Calculated properties

According to r2SCAN meta-GGA, BHf₂ (R3̄m) has a heat of formation of -0.52 eV atom⁻¹.
At the DFT (PBEsol) level, AuCu₂GaS₂Se₂ (P4̄2m) (2/2 SL) shows a heat of formation of -0.27 eV atom⁻¹.
At the DFT-LDA level, Nb2Co3Ge (P63/mmc) (remark: doubtful: it includes the strain energy of another functional's geometry) shows a heat of formation of -0.41 eV atom⁻¹.
According to optB88-vdW, ordered Hg₀.₅Cd₀.₅Se (I4̄2d) (remark: doubtful: it includes the strain energy of another functional's geometry) has a heat of formation of -0.35 eV atom⁻¹.